First-principles data

compound; case; method; remark; result
SiH2Cl2* → SiHCl2* + H* on a RuSi(110) slab (CsCl type, Ru/Si-terminated) with a preadsorbed O coverage of 12.3 nm⁻²; 0.97 nm² cell; rev-vdW-DF2; "this method missed its lab check on clean surfaces' barriers; the surface itself rearranges; the layer rearranges into a lower form than its reference; an adsorbed state may be short-lived; the layer has a lower arrangement that the search missed; the search may have missed a lower arrangement of the layer; may include a further rebuilding of the surface; no saddle, and the path may rise further"; energy of the proposed path's top above the separately adsorbed products 0.33 eV
reaction Si3H8* → SiH3SiH2* + SiH3* on Ni/Si-terminated NiSi(111) precovered with 1.9 Me-amd per nm²; 1.54 nm² cell, Me-amd: N,N'-dimethylacetamidinate; optB88-vdW//rev-vdW-DF2; "the same calculation in rev-vdW-DF2 missed its lab check on clean surfaces' barriers; the layer rearranges into a higher form than its reference, and a lower one may exist; the search may have missed a lower arrangement of the layer; the barrier may be far too high, as the top wasn't joined to the reactant; no saddle, as the path falls straight to the products"; "energy of the proposed path's top above the separately adsorbed products 1.78 eV; energy of the proposed path's top relative to the gas-phase reactant -0.11 eV"